First-principles data

| crystal | space group | case | functional | remark | result |
|---|---|---|---|---|---|
| monoclinic Au1 Cs1 S1 Se2(001) slab | #15 | slab thickness = 10.6 Å | HSE06 hybrid DFT | - | calculated minimum vertical band gap 2.676 eV |
| Nb1 Ni2 Sn1 | - | (110)-cut slab, thickness ≈ 11 Å, Pb substituted for the outermost Sn | HSE06 hybrid DFT | - | calculated energy band gap 0.00 eV |
| hexagonal As1 O4 Tl3 | #173 | - | r2SCAN meta-GGA | - | calculated energy band gap 2.85 eV |
| Hf3Ru2Ir | P4/mmm | neutral Ru vacancy, 24-atom cell, from the pure elements | MACE-MPA-0 (machine-learned potential) | - | defect formation energy 2.48 eV |
| Co3Pd2Ni3 | P3m1 | Ag substituting for Ni (site 3 of 3), 16.7% Ag | HSE06 hybrid DFT | doubtful: the cell isn't fully relaxed | density of states within about 0.4 eV of the Fermi energy 0.391 states/eV per atom; spin polarization P close to the Fermi level -37.06 %; total spin magnetic moment of the cell 17.5 μB; maximum site-projected spin moment 2.239 μB |
| trigonal Br1 H1 I1 Y1 | #164 | two-dimensional structure, 1L nanosheet | MS0 | doubtful | E_vac − E_CBM 2.42 eV |
| orthorhombic Ag1 In1 S1 Se1 | #24 | - | HSE06 hybrid DFT | - | calculated largest E_g near the Fermi energy 1.220 eV; calculated electronic gap between occupied and empty levels 1.220 eV |
| orthorhombic Al1 In2 P3(110) slab | #36 | slab thickness = 8.0 Å | HSE06 hybrid DFT | - | specific surface energy 0.66 J/m² |
| trigonal Ge1 Si2 | #164 | - | DFT (PBEsol) | - | calculated electronic gap between occupied and empty levels 0.057 eV |
| tetragonal Al4 Co1 Ni2 Pt1 | #99 | substitutional Ir impurity at the Co site, 1/4 substitution | AM05 | - | density of states within about 0.4 eV of the Fermi energy 0.428 states/eV per atom; total spin magnetic moment of the cell 0.002 μB; maximum site-projected spin moment 0.000 μB |
| LaNb2O6 | C2/m | (110) surface, 7.3 Å film | DFT (PBEsol) | - | calculated minimum vertical band gap 1.065 eV |
| PdNi5Te8 | F-43m | - | r2SCAN meta-GGA | - | density of states within about 0.4 eV of the Fermi energy 0.577 states/eV per atom |